First-principles data

According to PET-OMAD-S (machine-learned potential), rhombohedral Be3CdZn3S7 [R3m] has a Voigt–Reuss–Hill shear modulus of 34.18 GPa, a polycrystalline Young's modulus (Hill) of 89.57 GPa, an elastic stiffness constant C11 of 128.0 GPa, an elastic stiffness constant C12 of 51.15 GPa, an elastic stiffness constant C13 of 46.70 GPa and an elastic stiffness constant C33 of 166.6 GPa.

According to PET-OMAD-S (machine-learned potential), orthorhombic Ti2HfCN2 [Imm2] has a Voigt–Reuss–Hill shear modulus of 173.3 GPa, a polycrystalline Young's modulus (Hill) of 425.4 GPa, a polycrystalline Poisson's ratio ν (Hill average) of 0.227, a longitudinal acoustic velocity (polycrystalline average) of 7.621 km/s, a polycrystalline shear wave velocity of 4.528 km/s and a Debye temperature ΘD from the average sound velocity of 686.4 K.

At the PBEsol level, tetragonal LiGaSe2 [P-4m2] shows a Voigt–Reuss–Hill shear modulus of 17.00 GPa, a polycrystalline Young's modulus (Hill) of 44.87 GPa, an elastic stiffness constant C11 of 90.51 GPa, an elastic stiffness constant C12 of 13.10 GPa and an elastic stiffness constant C13 of 28.57 GPa.

According to r2SCAN, α-CdSO4 (at 2 GPa) has a Voigt–Reuss–Hill shear modulus of 32.38 GPa, a polycrystalline Young's modulus (Hill) of 86.46 GPa, a polycrystalline Poisson's ratio ν (Hill average) of 0.335, a longitudinal acoustic velocity (polycrystalline average) of 5.191 km/s and a polycrystalline shear wave velocity of 2.586 km/s.